Sr2NiRh3Ga4 [P-4m2] was studied in r2SCAN, where its electric field gradient V_zz at Sr equals 1.09 ×10²¹ V/m², its asymmetry parameter η of the Sr EFG tensor equals 0.72, its Sr quadrupolar coupling constant C_Q (absolute value) equals 8.05 MHz, its highest zero-field quadrupole resonance frequency of the Sr nuclei equals 1.28 MHz, its electric field gradient V_zz at Ni equals 0.53 ×10²¹ V/m² and its asymmetry parameter η of the Ni EFG tensor equals 0.00.
Within r²SCAN shifted to the HSE06 gap, BaPt4P6 [C2/c] is found to have a computed absorption onset relative to the band gap of 0.31 eV, an optical absorption edge at 10 μm⁻¹ (direct transitions only) of 1.92 eV, a direct absorption coefficient at 589 nm of 16 per μm and a theoretical maximum power conversion efficiency of a 0.5 μm thick solar cell from direct absorption of 23.7 %.
bytízite (Cu₃SbSe₃) was studied in r2SCAN, where its occupied Se 4p band center relative to the valence band maximum equals -3.96 eV.
C₁₆H₁₅CdClN₂O₂S [P1̄] was studied in r²SCAN+rVV10, where its hole effective mass at 6° from the b axis equals 3.2 mₑ, its effective hole mass along a direction 9° from the a axis equals 10 mₑ and its hole eff. mass (9° from ab-plane normal) equals 26 mₑ.
Within r²SCAN+rVV10, AgGaHg₂Se₄ [I4̄2m] is found to have an electric field gradient V_zz at Ag of 5.83 ×10²¹ V/m², an asymmetry parameter η of the Ag EFG tensor of 0.00, an electric field gradient V_zz at Ga of 0.49 ×10²¹ V/m², an asymmetry parameter η of the Ga EFG tensor of 0.00, a Ga quadrupolar coupling constant C_Q (absolute value) of 2.01 MHz and a highest zero-field quadrupole resonance frequency of the Ga nuclei of 1.00 MHz.
Ti4VS8 [R-3m] was studied in r2SCAN, where its V local moment equals 2.10 μB.
Within r2SCAN, RbPb2YF8 [Pmmm] is found to have an electron effective mass m* of 0.58 mₑ.
HO₂Tl [Pmn2₁] was studied in r2SCAN, where its electric field gradient V_zz at Tl equals -10.6 ×10²¹ V/m², its asymmetry parameter η of the Tl EFG tensor equals 0.69, its electric field gradient V_zz at H equals 2.38 ×10²¹ V/m², its asymmetry parameter η of the H EFG tensor equals 0.05, its H quadrupolar coupling constant C_Q (absolute value) equals 0.165 MHz and its highest zero-field quadrupole resonance frequency of the H nuclei equals 0.125 MHz.
Y5CuPb3 [P63/mcm] was studied in r2SCAN, where its minimum Y–Cu interatomic distance equals 2.85 Å and its minimum Y–Pb interatomic distance equals 3.14 Å.
Within r2SCAN, L10 manganese aluminum is found to have an absorptive part of the interband relative permittivity at 3 eV of 13 and an absorptive part of the interband relative permittivity at 5 eV of 12.
Mn₂Ni₃Pt₂ [C2/m] was studied in r2SCAN, where its net magnetic moment μ equals 0.00 μB per atom.
As₂HfSn [P6̄m2] was studied in r2SCAN, where its D(E_F) equals 0.17 per eV per atom.
Within HSE06, CmPN₃ [P2₁] is found to have a computed smallest direct gap of 0.46 eV.
full-Heusler Ga₂IrLi was studied in r2SCAN, where its absorption cross section per unit volume of a small sphere in water from 400 to 700 nm equals 26 μm²/μm³ and its absorption cross section per unit volume of a small sphere in water from 700 to 1350 nm equals 3.2 μm²/μm³.
Within r²SCAN+rVV10, MoS₄Ta₂Te₂ [P3m1] is found to have an average Bader volume of Ta of 12.9 Å3, an average Bader volume of Mo of 15.5 Å3, an average Bader volume of Te of 29.5 Å3 and an average Bader volume of S of 24.5 Å3.
Ag3Cl2F3 [Cm] was studied in HSE06, where its computed band gap equals 0.00 eV.
HPd₃Tl [Pm3̄m] was studied in r2SCAN, where its L* (CIELAB colour) equals 87, its redness (a*) equals 0.00, its CIELAB b* (+ yellow, − blue) equals 7 and its colour coordinate C* (CIELAB) equals 7.
Al₂Au₆Mn [C2/m] was studied in r2SCAN, where its average volume per atom equals 16.6 Å³/atom.
ScZrCoIr [F-43m] was studied in r2SCAN, where its Sc local moment equals -0.13 μB, its Zr local moment equals -0.16 μB, its Co local moment equals 1.55 μB and its Ir local moment equals 0.19 μB.
Within r2SCAN, MoNi₁₂Sn₃ [P4/mmm] is found to have a modulus of rigidity (G) of 87.6 GPa, a Young's modulus of elasticity of 229 GPa, a Poisson coefficient of 0.31, a density of 9.75 g/cm3, a B of 198 GPa and an A^U of 0.28.
Within r2SCAN, CaIn₈Mn₄ [I4/mmm] is found to have a maximum ρλ over the transport axes of 18.0 ×10⁻¹⁶ Ω m² and a spin polarisation of the current of 26 %.
Within r²SCAN+rVV10, Cs2KSb2 [C2/c] is found to have a density of states at the Fermi energy including spin-orbit interaction of 0.34 per eV per atom.
Within r2SCAN, ScGa2AlS6 [C2/c] is found to have a density of states effective mass for electrons of 2.0 mₑ, an effective conduction band density of states (300 K) of 7.2e+19 cm^-3, a gap to the next-higher conduction band of 0.08 eV, a valence-band hole effective mass of 1.2 mₑ, a valence-band density-of-states effective mass of 2.0 mₑ and a valence band effective density of states N_v at 300 K of 7.1e+19 cm^-3.
Within r2SCAN, Fe3Co5 [R-3m] is found to have a real part ε_1 of the complex permittivity for 633 nm light of -2.4 and an imaginary permittivity ε″ at 633 nm of 17.